- Si: silicon with 2 B and 1 N added, and 2 Si removed, in charge state −1, structure 1554ee: PBEsol energy difference ΔE with respect to the starting configuration -2.05 eV
- HfO2: polar orthorhombic HfO2 with 1 H added, in charge state +1, structure c3eca4: PBEsol energy difference ΔE with respect to the starting configuration -0.85 eV